[v2-sregTM] IrRhZnGa(110) (F-43m, cubic), 4.2-Å-thick slab: work function φ = 4.92 eV
[r2SCAN meta-GGA] Cr3Co(001) (Cmcm, orthorhombic), 8.0-Å-thick slab (remark: doubtful): work function φ = 4.80 eV
[r2SCAN meta-GGA] Cu2SnS3(010) (Fdd2, orthorhombic), 11.4-Å-thick slab: electron affinity χ = 4.71 eV
[BEEF-vdW] Zr2ZnC (Cmcm), (001) surface, 4.5 Å film: work function φ = 3.58 eV
[TASK] MgSc2SnN4 (Pmm2, orthorhombic), neutral Sn vacancy (V_Sn), 32-atom simulation cell (remark: doubtful: the moment doesn't fit the electron count, so bands are partly filled on this k-mesh): total magnetic moment per cell = 3.896 μ_B, maximum local spin moment = 1.007 μ_B
[HSE06 hybrid DFT] Na2ZrGe2O7 (P-1, triclinic): enthalpy of formation = -2.27 eV/atom
[SG4] LaIr2Ga2 (I4/mmm, tetragonal), Sn substitutional on Ga (Sn_Ga), substituted fraction x = 1/10 (remark: doubtful: it includes the strain energy of another functional's geometry): energy of substitution = 0.45 eV
[optPBE-vdW] PbCuF4 (C2/m), (010) surface, 11.5 Å film (remark: doubtful: the gap is so narrow that the bands may be crossed or inverted): calculated electronic band gap = 0.05 eV